Task: estimate the DFT (r2SCAN) result for an O atom (bonded to 3 In and 1 Ga; 3.36 Å from the defect) at interstitial H (charge -1; as a hydroxyl; nearest metals In at 2.4 Å, Ga at 2.5 Å, In at 2.8 Å, In at 2.8 Å and In at 3.2 Å) in amorphous In-Ga-Zn-O (In:Ga:Zn = 2:1:1) (remark: such values missed their lab check; a learned potential made the glass; it may ionize in a larger cell; metals trap two of the electrons, and in HSE06 such forms are almost never as stable as charge +1; includes a lasting rearrangement of the glass).
Answer: ¹⁷O quadrupole coupling constant (C_Q) 2.10 MHz and EFG tensor asymmetry 0.56

Q: What does LAK on r²SCAN geometries give for an O atom (bonded to 2 In, 1 Ga and 1 Zn; to 1 In, 1 Ga and 1 Zn without the defect; 3.30 Å from the defect) at an O vacancy (charge +2; the missing O was bonded to 1 In and 2 Ga; nearest metals Ga at 1.8 Å, In at 2.4 Å, Ga at 2.7 Å, Ga at 3.2 Å and In at 3.6 Å) in amorphous In-Ga-Zn-O (In:Ga:Zn = 1:1:2) (remark: such values missed their lab check; a learned potential made the glass)?
A: The ¹⁷O quadrupole coupling constant (C_Q) is -3.16 MHz.

Q: What does HSE06 on r²SCAN geometries give for an O atom (bonded to 2 In and 1 Ga; 2.99 Å from the defect) at an O vacancy holding one H (charge -1; as H on metal; the missing O was bonded to 1 In, 1 Ga and 2 Zn; nearest metals Ga at 1.8 Å, Zn at 2.1 Å, In at 2.4 Å, Zn at 2.7 Å and Ga at 3.2 Å) in amorphous In-Ga-Zn-O (In:Ga:Zn = 3:2:1) (remark: such values missed their lab check; a learned potential made the glass; it may ionize in a larger cell; metals trap two of the electrons, and in HSE06 such forms are almost never as stable as charge +1)?
A: The ¹⁷O quadrupole coupling constant (C_Q) is 5.03 MHz.

Q: What does HSE06 on r²SCAN geometries give for an O atom (bonded to 3 Ga; 3.69 Å from the defect) at an O vacancy holding one H (charge +1; as H on metal; the missing O was bonded to 4 Ga; nearest metals Ga at 1.9 Å, Ga at 2.1 Å, Ga at 2.5 Å, Ga at 2.7 Å and Ga at 3.0 Å) in amorphous In-Ga-O with In:Ga = 1:5 (remark: such values missed their lab check; a learned potential made the glass; the structure isn't a minimum in HSE06; includes a lasting rearrangement of the glass)?
A: The ¹⁷O quadrupole coupling constant (C_Q) is 4.37 MHz.

Task: estimate the DFT (r2SCAN) result for an O atom (bonded to 3 Ga at 1.84 to 2.00 Å) in amorphous In-Ga-Zn oxide (In:Ga:Zn = 1:4:1) (defect-free, quenched sample 3) (remark: such values missed their lab check; a learned potential made the glass).
Answer: ¹⁷O quadrupole coupling constant (C_Q) 5.28 MHz and EFG tensor asymmetry 0.50

Task: estimate the DFT (r2SCAN) result for an O atom (bonded to 4 Zn; 3.85 Å from the defect) at two interstitial H from a split H2 (charge 0; as one H on metal and a hydroxyl; the metals nearest to either H are Zn at 1.6 Å, Zn at 2.4 Å, Zn at 2.4 Å, Zn at 2.5 Å and In at 2.6 Å) in amorphous In-Zn-O with In:Zn = 1:2 (remark: such values missed their lab check; a learned potential made the glass).
Answer: ¹⁷O quadrupole coupling constant (C_Q) -2.57 MHz and EFG tensor asymmetry 0.86

Q: What does LAK on r²SCAN geometries give for an O atom (bonded to 2 In, 1 Ga and 1 Zn; 3.48 Å from the defect) at an O vacancy with one H 4.4 Å away (charge +1; as H on metal; the missing O was bonded to 2 Ga and 1 Zn; the metals nearest to the vacant site are Ga at 1.8 Å, Ga at 2.0 Å, Zn at 2.7 Å, Zn at 2.9 Å and Zn at 3.2 Å) in non-crystalline InGaZnO₄ formed by cooling at 3 kelvin per picosecond (remark: such values missed their lab check; a learned potential made the glass; the sign means little, as η is near 1)?
A: The ¹⁷O quadrupole coupling constant (C_Q) is -2.09 MHz.

Task: estimate the LAK on r²SCAN geometries result for an O atom (bonded to 2 Ga and 2 Zn; 3.21 Å from the defect) at an O vacancy (charge 0; the missing O was bonded to 1 Ga and 3 Zn; nearest metals Zn at 1.6 Å, Zn at 1.6 Å, Zn at 1.9 Å, Ga at 2.2 Å and Ga at 3.2 Å) in amorphous Ga-Zn-O with Ga:Zn = 1:1 (remark: such values missed their lab check; a learned potential made the glass).
Answer: ¹⁷O quadrupole coupling constant (C_Q) 1.39 MHz